Relaxed structures from a DFT study of Si on Ga's site next to Zn on Ga's site in GaP (F-43m)

They can include metastable forms, forms that only their symmetry keeps from distorting, and reference structures, such as a clean host or a free molecule. Many lattices were held, and may come from another functional. Learned potentials proposed many of the starting structures, and made any amorphous part.

A supercell with the defect (106 Ga, 108 P, 1 Si and 1 Zn atoms), relaxed in r2SCAN:
216
Lattice="0 0 16.3558 0 16.3559 0 -16.3559 0 0" pbc="T T T"
Ga -10.905 0.002 0
Ga -5.453 0.001 -0.001
Ga 0.002 0 0.001
Ga -13.629 2.726 0.001
Ga -8.18 2.727 0
Ga -2.726 2.726 -0.002
Ga -10.904 5.451 0.001
Ga -5.454 5.452 -0.001
Ga 0.001 5.452 -0.001
Ga -13.63 8.177 -0.001
Ga -8.178 8.176 0.001
Ga -2.725 8.177 0
Ga -5.453 10.903 0.001
Ga 0.001 10.903 0
Ga -13.63 13.632 0
Ga -8.179 13.631 -0.001
Ga -2.725 13.631 0.001
P -14.987 1.361 1.369
P -9.542 1.365 1.363
P -4.088 1.362 1.361
P -12.264 4.086 1.368
P -6.817 4.089 1.363
P -1.365 4.089 1.36
P -14.993 6.815 1.362
P -9.538 6.809 1.369
P -4.09 6.815 1.363
P -12.267 9.543 1.36
P -6.817 9.545 1.368
P -1.363 9.541 1.363
P -14.993 12.268 1.363
P -9.54 12.266 1.361
P -4.091 12.269 1.365
P -12.267 14.995 1.364
P -6.814 14.992 1.361
P -1.367 14.995 1.368
Ga -13.616 0.004 2.741
Ga -8.178 0 2.719
Ga -2.732 0.003 2.734
Ga -10.902 2.724 2.737
Ga -5.445 2.731 2.718
Ga 0 2.728 2.723
Ga -8.182 5.438 2.741
Ga -13.63 5.452 2.729
Ga -2.724 5.454 2.725
Ga -10.906 8.178 2.723
Ga -5.454 8.177 2.727
Ga 0.001 8.177 2.726
Ga -13.632 10.902 2.725
Ga -8.181 10.91 2.734
Ga -2.726 10.904 2.727
Ga -10.909 13.623 2.718
Ga -5.454 13.632 2.727
Ga 0.001 13.632 2.727
P -12.249 1.364 4.116
P -6.81 1.366 4.075
P -1.362 1.362 4.089
P -14.997 4.086 4.084
P -9.542 4.071 4.116
P -4.088 4.091 4.088
P -12.264 6.819 4.084
P -6.817 6.814 4.09
P -1.363 6.816 4.089
P -14.994 9.541 4.089
P -9.54 9.54 4.089
P -4.091 9.543 4.091
P -12.269 12.266 4.088
P -6.815 12.282 4.104
P -1.365 12.269 4.091
P -14.992 14.995 4.09
P -9.543 14.988 4.075
P -4.104 14.993 4.104
Ga -2.719 2.732 5.447
Ga -10.91 10.897 5.447
Ga -16.349 0.007 5.457
Ga -5.456 0.027 5.453
Ga -8.161 2.701 5.469
Ga -13.619 2.75 5.466
Ga -10.928 5.441 5.466
Ga -16.352 5.453 5.451
Ga -5.453 5.453 5.452
Ga -13.631 8.174 5.451
Ga -8.185 8.171 5.457
Ga -2.726 8.178 5.453
Ga -5.455 10.904 5.454
Ga 0 10.904 5.453
Ga -13.631 13.631 5.452
Ga -8.205 13.634 5.453
Ga -2.726 13.633 5.454
Ga -10.879 16.339 5.469
P -14.986 1.365 6.815
P -4.081 1.364 6.814
P -12.246 4.068 6.821
P -6.824 4.099 6.816
P -1.361 4.089 6.816
P -14.994 6.816 6.818
P -9.543 6.808 6.815
P -4.09 6.815 6.815
P -12.266 9.539 6.816
P -6.815 9.538 6.814
P -1.369 9.547 6.816
P -14.993 12.268 6.815
P -9.542 12.259 6.815
P -4.102 12.28 6.815
P -12.277 15.002 6.817
P -1.36 14.993 6.814
P -9.495 1.317 6.87
P -6.85 15.029 6.862
Ga -5.464 2.724 8.149
Ga -10.902 13.642 8.149
Ga -13.631 0.012 8.204
Si -8.183 0.005 8.153
Ga -2.716 0.002 8.178
Ga -16.346 2.727 8.178
Zn -10.901 2.723 8.201
Ga -13.61 5.432 8.155
Ga -2.733 5.443 8.176
Ga -8.19 5.453 8.204
Ga -10.905 8.168 8.178
Ga -5.449 8.18 8.179
Ga 0 8.178 8.176
Ga -13.621 10.911 8.176
Ga -8.179 10.894 8.178
Ga -2.732 10.91 8.18
Ga -5.45 13.628 8.203
Ga -0.002 13.627 8.179
P -6.869 1.318 9.492
P -12.272 1.372 9.53
P -1.359 1.364 9.541
P -14.984 4.088 9.539
P -9.55 4.094 9.53
P -4.107 4.072 9.539
P -12.266 6.806 9.539
P -6.807 6.824 9.541
P -1.367 6.809 9.54
P -14.987 9.545 9.539
P -9.542 9.537 9.541
P -4.086 9.542 9.541
P -12.25 12.285 9.54
P -6.814 12.258 9.542
P -1.364 12.264 9.541
P -15.002 14.985 9.541
P -9.496 15.048 9.492
P -4.079 14.992 9.542
Ga -16.354 -0.001 10.906
Ga -10.929 0.043 10.888
Ga -13.625 2.707 10.897
Ga -2.727 2.724 10.9
Ga -8.221 2.751 10.888
Ga -16.35 5.446 10.897
Ga -10.885 5.447 10.897
Ga -5.457 5.452 10.902
Ga -13.624 8.172 10.897
Ga -8.177 8.176 10.906
Ga -2.724 8.175 10.904
Ga -16.353 10.902 10.904
Ga -10.902 10.905 10.901
Ga -5.446 10.897 10.91
Ga -13.63 13.635 10.903
Ga -8.157 13.64 10.894
Ga -2.719 13.624 10.91
Ga -5.462 16.335 10.894
P -4.107 1.362 12.249
P -9.54 12.285 12.249
P -14.999 1.364 12.273
P -9.543 1.365 12.265
P -12.267 4.089 12.257
P -6.811 4.071 12.255
P -1.365 4.087 12.264
P -14.992 6.814 12.264
P -9.542 6.821 12.273
P -4.09 6.813 12.265
P -12.265 9.543 12.264
P -6.815 9.542 12.268
P -1.362 9.54 12.266
P -14.99 12.268 12.265
P -4.088 12.266 12.269
P -12.249 14.989 12.256
P -6.816 14.994 12.274
P -1.364 14.993 12.268
Ga -13.623 0.001 13.619
Ga -8.185 0.007 13.631
Ga -2.734 -0.001 13.622
Ga -10.911 2.733 13.626
Ga -5.453 2.726 13.63
Ga -0.003 2.724 13.632
Ga -13.626 5.448 13.624
Ga -8.179 5.446 13.62
Ga -2.726 5.451 13.629
Ga -16.353 8.176 13.628
Ga -10.902 8.181 13.632
Ga -5.452 8.176 13.63
Ga -13.629 10.904 13.629
Ga -8.177 10.912 13.622
Ga -2.723 10.902 13.632
Ga -16.354 13.63 13.63
Ga -10.904 13.631 13.63
Ga -5.449 13.627 13.634
P -12.267 1.363 14.991
P -6.816 1.363 14.993
P -1.37 1.36 14.99
P -14.992 4.088 14.992
P -9.541 4.089 14.991
P -4.089 4.087 14.992
P -12.266 6.815 14.992
P -6.816 6.81 14.989
P -1.363 6.815 14.992
P -14.992 9.541 14.992
P -9.538 9.548 14.99
P -4.089 9.54 14.994
P -12.265 12.267 14.992
P -6.816 12.268 14.993
P -1.362 12.267 14.994
P -14.988 14.994 14.989
P -9.541 14.994 14.993
P -4.09 14.994 14.993
Ga -10.904 10.904 16.354
